We ran PBE on wurtzite CuI and found that its lattice constant a is 4.288 Å, its lattice constant c is 7.058 Å, its density is 5.627 g/cm³, its mean distance to the nearest neighbour is 2.631 Å, its shortest distance from I to its first shell of neighbours is 2.631 Å and its longest distance from I to its first shell of neighbours is 2.633 Å. Experimentally, CuI (P63mc) has a = 4.31 Å (hP4). Experimentally, CuI (marshite, F-43m) has a density of 5.63 g/cm³. We ran PBEsol on ordered GaP0.5As0.5 (No. 115) and found that its lattice constant a is 3.926 Å, its lattice constant c is 11.08 Å, its density is 4.774 g/cm³ and its mean distance to the nearest neighbour is 2.395 Å. We ran PBE on Fe2Hg9Mn2 (No. 217) and found that its lattice constant a is 10.15 Å. When BiSbSeTe2 (No. 160) (+3.6% biaxial strain in the (0001) plane) is calculated with PBE+D3(BJ), the lattice constant a is 4.397 Å, the lattice constant c is 28.32 Å, the density is 6.986 g/cm³, the mean distance to the nearest neighbour is 3.051 Å, the shortest distance from Sb to its first shell of neighbours is 3.028 Å and the longest distance from Sb to its first shell of neighbours is 3.048 Å.